Calculated properties

compound, symmetry, system, theory, remark, result
"diamond(100)-(2×1), with one H on each dimer atom", -, "etch step (*C)2(*CH)CH + HCl(g) → (*C)2CHCl + *CH2 (HCl breaking the C-C dimer bond), 1.01 nm² cell", HSE06-D3(BJ)//r2SCAN+rVV10 with a ωB97M-V cluster correction, not checked against measurements, adsorption energy E_ads before reaction (negative = exothermic) -0.16 eV; product energy relative to the separated reactants 1.48 eV
α-Al2O3, -, "Si_Al, net spin 1 μB at charge 0 and 0 μB at charge -1, in a metastable form at charge 0", DD-r2SCAN, it has rearranged away from the named sites; one charge is never the lowest (negative U); such values missed their lab check, "energy released on relaxing charge state 0 from the equilibrium geometry of charge state -1 to its own 2.09 eV; electron–phonon coupling strength (Huang–Rhys factor) in charge state 0, from the geometry of charge state -1 32; effective phonon energy ħΩ in charge state 0, along the 0/-1 configuration coordinate 60 meV; energy released on relaxing charge state -1 from the equilibrium geometry of charge state 0 to its own 2.20 eV; electron–phonon coupling strength (Huang–Rhys factor) in charge state -1, from the geometry of charge state 0 29; effective phonon energy ħΩ in charge state -1, along the 0/-1 configuration coordinate 70 meV"
amorphous 2:3:1 indium-gallium-zinc oxide, -, "O atom (bonded to 1 In, 1 Ga and 1 Zn; 3.79 Å from the defect) at an O vacancy with one H 3.4 Å away (charge -1; as H on metal; the missing O was bonded to 2 In, 1 Ga and 1 Zn; the metals nearest to the vacant site are In at 1.5 Å, In at 1.8 Å, In at 2.6 Å, In at 2.8 Å and Ga at 3.4 Å)", r2SCAN meta-GGA, "not checked against measurements; a learned potential made the glass; metals trap two of the electrons, and in HSE06 such forms are almost never as stable as charge +1; without the cell's charged background, about 0.2 eV higher per unit of positive charge; with the core hole its sign may differ", "initial-state ΔBE(O 1s) vs. the O mean in the defect-free film -0.98 eV; ΔEB(O 1s, initial state) with respect to the same site in the defect-free cell 0.05 eV"
gaseous GeF2(OH), -, name: difluoro(hydroxo)germanium, binary-encounter-Bethe (BEB) theory on G0W0 levels//ωB97X-D3(BJ), not checked against measurements, peak position of the electron-impact ionization cross section 99 eV
wurtzite GaN, P63mc, "Al on Ga's site next to B on Ga's site, charge +1, spin 1/2, about Cs symmetry, nucleus: Ga with 4 N at 1.93 to 1.95 Å, 1.94 Å from the atom with the most spin, mean of 2 alike", HSE06 hybrid DFT, the isotropic part lacks core polarization, gallium-69 hyperfine parameter along the principal axis of weakest coupling -96.1 MHz; ⁶⁹Ga principal hyperfine coupling constant (second largest in magnitude) -97.5 MHz; principal value of A(⁶⁹Ga) with the greatest magnitude -98.5 MHz
Ti(OMe)4 adsorbed on bare monoclinic HfO2(-111), -, "coverage 0.76 per nm², intact", rev-vdW-DF2//r2SCAN+rVV10, "not checked against measurements; counts from the monomer, though the vapour can be largely dimers", binding energy to the surface (negative if bound) -3.22 eV
gaseous SbClBr, -, name: bromochloroantimony, G0W0@ωB97X-D3(BJ)//ωB97X-D3(BJ), not checked against measurements, "negative of the energy of occupied level 13 relative to vacuum, counted from the highest, degenerate levels grouped 25.2 eV"
SiH2Cl2 adsorbed on the Si-terminated CoSi2(111) surface pre-covered by 5.4 Co nm⁻², -, 1.12 nm² cell, RPBE//rev-vdW-DF2, the same calculation in rev-vdW-DF2 missed its lab check on clean surfaces; an adsorbed state may be short-lived; it may split as it lands; it binds differently on the clean surface, "E_ads − E_ads(clean surface), positive if weaker -1.58 eV"
second transition state in the aqueous cleavage of the Si-O bond of Si(CH2CH2CF3)(CH3)2-OSiH3 (a cluster model of a silylated oxide or low-k film) by acid hydrolysis with H3O⁺, -, "3 further explicit waters, etchant at 1 mol/L, associative path; at this point: Si-O breaks", B3LYP-D4/C-PCM, -, internuclear distance of the scissile Si–O bond to the leaving group 2.340 Å; modulus of the imaginary frequency ωi 54 cm⁻¹
CCCO* → C2* + CO* on Rh(100), -, -, rev-vdW-DF2, -, C–C distance at the transition state (breaking bond) 2.01 Å; magnitude of the imaginary frequency at the transition state in the rigid-slab approximation 348 cm⁻¹; net Bader charge on the adsorbate in the activated complex -0.66 e; zero-point energy correction to the forward activation energy -0.05 eV
CuAl2, I4/mcm, "randomly placed W atoms on Al sites, 11.9 per 100 lattice sites, or 18% of the Al sites", GGA-PBEsol, "a cell changed shape, which a film might not allow", density of states at the Fermi level 0.40 states/(eV atom)
zinc-blende GaAs, F-43m, "Cu on Ga's site next to interstitial H, net spin 1 μB at charge 0 and 0 μB at charge -1", HSE06 + one-dimensional multiphonon theory, "from an extrapolated curve; near or past the s-wave limit, so it only shows fast capture; such values missed their lab check badly, and real capture can be far faster", "direct multiphonon hole capture cross-section at 300 K, charge state -1 1.5e-13 cm²; direct multiphonon hole capture cross-section at 150 K, charge state -1 1.2e-13 cm²; direct multiphonon hole capture cross-section at 450 K, charge state -1 1.5e-13 cm²; nonradiative hole capture coefficient at 300 K, direct multiphonon emission, for a centre initially in charge state -1 2.3e-06 cm³/s; apparent activation energy Eσ for hole capture at charge -1, from the cross-section near 300 K 0.00 eV"